Calculated properties

alpha-quartz SiO2 in P3221, interstitial B by r2SCAN with HSE06 band edges (remark: a lower state may be missing) -> zero phonon line (hole capture at charge -1) 4.78 eV, relaxation energy (hole capture at charge -1) 1.52 eV, emission width at 300 K (hole capture at charge -1) 0.87 eV